isolated neutral H–Mg diatomic system, lowest state found, impact parameter b = 0, vs. Ecm
functional: scalar-relativistic LDA
remark: not checked against measurements
distance of closest approach (at 1000 eV): 0.0998 Å

isolated neutral F–Mg diatomic system, lowest state found, impact parameter b = 0, vs. Ecm
functional: scalar-relativistic LDA
remark: not checked against measurements
distance of closest approach (at 1 eV): 1.264 Å
distance of closest approach (at 3 eV): 1.222 Å
distance of closest approach (at 10 eV): 1.121 Å
distance of closest approach (at 30 eV): 0.968 Å
distance of closest approach (at 100 eV): 0.710 Å
distance of closest approach (at 300 eV): 0.4897 Å

isolated neutral Br–Mo diatomic system, lowest state found, impact parameter b = 0, vs. Ecm
functional: scalar-relativistic MP2
remark: not checked against measurements
distance of closest approach (at 1000 eV): 0.632 Å
distance of closest approach (at 3000 eV): 0.4562 Å

isolated neutral Pt–Bi diatomic system, lowest state found, impact parameter b = 0, vs. Ecm
functional: scalar-relativistic r2SCAN
remark: not checked against measurements; lacks spin-orbit coupling, which matters here
distance of closest approach (at 1 eV): 1.970 Å
distance of closest approach (at 3 eV): 1.905 Å
distance of closest approach (at 10 eV): 1.765 Å
distance of closest approach (at 30 eV): 1.574 Å
distance of closest approach (at 100 eV): 1.315 Å